{"formula": "Ba5Ga2Sb", "sg": "#140", "xc": "DFT-r2SCAN", "Ba 5d PDOS at EF (states/eV/Ba atom)": 0.42, "Ga 4s PDOS at EF (states/eV/Ga atom)": 0.018, "Ga 4p PDOS at EF (states/eV/Ga atom)": 0.50, "Sb 5s PDOS at EF (states/eV/Sb atom)": 0.003, "Sb 5p PDOS at EF (states/eV/Sb atom)": 0.049}
{"formula": "RuPdAs6", "sg": "#12", "xc": "DFT-r2SCAN", "Ru 4d PDOS at EF (states/eV/Ru atom)": 0.026, "Pd 4d PDOS at EF (states/eV/Pd atom)": 0.036, "As 4s PDOS at EF (states/eV/As atom)": 0.005, "As 4p PDOS at EF (states/eV/As atom)": 0.017}
{"formula": "Mg5Ag3", "sg": "#140", "xc": "DFT-r2SCAN", "Ag 4d PDOS at EF (states/eV/Ag atom)": 0.012}
{"formula": "Pd2GeSi", "sg": "Pmc21", "xc": "DFT-r2SCAN", "Pd 4d PDOS at EF (states/eV/Pd atom)": 0.16, "Ge 4s PDOS at EF (states/eV/Ge atom)": 0.074, "Ge 4p PDOS at EF (states/eV/Ge atom)": 0.23, "Si 3p PDOS at EF (states/eV/Si atom)": 0.25}
{"formula": "CaAu11Si", "sg": "C2/m", "xc": "DFT-r2SCAN", "Ca 3d PDOS at EF (states/eV/Ca atom)": 0.27, "Au 5d PDOS at EF (states/eV/Au atom)": 0.087, "Si 3p PDOS at EF (states/eV/Si atom)": 0.50}
{"formula": "Rb6ZrF12", "sg": "#148", "xc": "DFT-r2SCAN", "Zr 4d PDOS at EF (states/eV/Zr atom)": 0.00, "F 2p PDOS at EF (states/eV/F atom)": 1.18}
{"formula": "LaTaRu2", "sg": "#123", "xc": "DFT-r2SCAN", "La 5d PDOS at EF (states/eV/La atom)": 0.83, "La 4f PDOS at EF (states/eV/La atom)": 0.15, "Ta 5d PDOS at EF (states/eV/Ta atom)": 0.60, "Ru 4d PDOS at EF (states/eV/Ru atom)": 0.54}
{"formula": "Ba4Ir2CuZn", "sg": "#187", "xc": "r2SCAN+rVV10", "Ba 5d PDOS at EF (states/eV/Ba atom)": 0.68, "Ir 5d PDOS at EF (states/eV/Ir atom)": 0.52, "Cu 3d PDOS at EF (states/eV/Cu atom)": 0.12, "Zn 3d PDOS at EF (states/eV/Zn atom)": 0.020}
{"formula": "La2Ir4Ge3P", "sg": "#115", "xc": "DFT-r2SCAN", "La 5d PDOS at EF (states/eV/La atom)": 0.49, "La 4f PDOS at EF (states/eV/La atom)": 0.058, "Ir 5d PDOS at EF (states/eV/Ir atom)": 0.28, "Ge 4s PDOS at EF (states/eV/Ge atom)": 0.027, "Ge 4p PDOS at EF (states/eV/Ge atom)": 0.30, "P 3p PDOS at EF (states/eV/P atom)": 0.12}
{"formula": "Ho4NiB14", "sg": "P4/mnc", "xc": "DFT-r2SCAN", "Ho 5d PDOS at EF (states/eV/Ho atom)": 0.19, "Ni 3d PDOS at EF (states/eV/Ni atom)": 0.34, "B 2p PDOS at EF (states/eV/B atom)": 0.078}
{"formula": "SrZrAs2", "sg": "#160", "xc": "r2SCAN+rVV10", "Sr 4d PDOS at EF (states/eV/Sr atom)": 0.11, "Zr 4d PDOS at EF (states/eV/Zr atom)": 0.21, "As 4s PDOS at EF (states/eV/As atom)": 0.001, "As 4p PDOS at EF (states/eV/As atom)": 0.13}
{"formula": "Cu3Bi", "sg": "#164", "xc": "r2SCAN+rVV10", "Cu 3d PDOS at EF (states/eV/Cu atom)": 0.13, "Bi 6s PDOS at EF (states/eV/Bi atom)": 0.020, "Bi 6p PDOS at EF (states/eV/Bi atom)": 0.78}
{"formula": "La2Au4Ga3Sb", "sg": "P-4m2", "xc": "DFT-r2SCAN", "La 5d PDOS at EF (states/eV/La atom)": 0.70, "La 4f PDOS at EF (states/eV/La atom)": 0.10, "Au 5d PDOS at EF (states/eV/Au atom)": 0.11, "Ga 4s PDOS at EF (states/eV/Ga atom)": 0.073, "Ga 4p PDOS at EF (states/eV/Ga atom)": 0.41, "Sb 5s PDOS at EF (states/eV/Sb atom)": 0.050}
{"formula": "Y3Cu4Zn2", "sg": "#12", "xc": "DFT-r2SCAN", "Y 4d PDOS at EF (states/eV/Y atom)": 1.12, "Cu 3d PDOS at EF (states/eV/Cu atom)": 0.092, "Zn 3d PDOS at EF (states/eV/Zn atom)": 0.010}
{"formula": "Ti4CuC3", "sg": "#194", "xc": "DFT-r2SCAN", "Ti 3d PDOS at EF (states/eV/Ti atom)": 0.65, "Cu 3d PDOS at EF (states/eV/Cu atom)": 0.15, "C 2p PDOS at EF (states/eV/C atom)": 0.081}
{"formula": "Pd5CdP", "sg": "#123", "xc": "DFT-r2SCAN", "Pd 4d PDOS at EF (states/eV/Pd atom)": 0.20, "Cd 4d PDOS at EF (states/eV/Cd atom)": 0.017, "P 3p PDOS at EF (states/eV/P atom)": 0.39}